At the r2SCAN+U and HSE06 level, Rb<sub>2</sub>Co(SO<sub>4</sub>)<sub>2</sub>·6H<sub>2</sub>O Tutton's salt shows a frequency ω of the strongest infrared-active mode of 3330 cm^-1, an intensity of the strongest IR band of 3251 km/mol, a total infrared intensity of 28442 km/mol and a highest LO frequency of the IR-active modes of 3510 cm^-1.

According to r2SCAN, LiLa2SbO6 [P21/c] has a frequency ω of the strongest infrared-active mode of 374 cm^-1, an intensity of the strongest IR band of 780 km/mol, a total infrared intensity of 7811 km/mol and a highest LO frequency of the IR-active modes of 668 cm^-1.

At the r2SCAN+rVV10 and r2SCAN level, AgLaSe<sub>2</sub> [P2<sub>1</sub>/c, monoclinic] shows a frequency ω of the strongest infrared-active mode of 136 cm^-1, an intensity of the strongest IR band of 218 km/mol, a total infrared intensity of 960 km/mol and a highest LO frequency of the IR-active modes of 207 cm^-1.

According to r2SCAN, Ca<sub>4</sub>O<sub>9</sub>P<sub>2</sub> [P2<sub>1</sub>, monoclinic] has a frequency ω of the strongest infrared-active mode of 1001 cm^-1, an intensity of the strongest IR band of 635 km/mol, a total infrared intensity of 9410 km/mol and a highest LO frequency of the IR-active modes of 1138 cm^-1.